Task: estimate the DFT (PBE) result for CeIn₅Rh (space group P4/mmm, No. 123).
Answer: formation energy -0.4 eV per atom

Task: estimate the vdW-DF3-opt2 result for nickel orthosilicate spinel.
Answer: formation energy -1.7 eV per atom
In the lab, Ni2SiO4 (Fd-3m) shows a formation enthalpy of -328 kcal/mol (spinel, 298 K).

Q: What does B3LYP give for Br₆TeTl₂ (space group P4/mnc, No. 128)?
A: The formation energy is -0.7 eV per atom.

Task: estimate the HSE06 hybrid DFT result for half-Heusler BiLaPd.
Answer: formation energy -1.2 eV per atom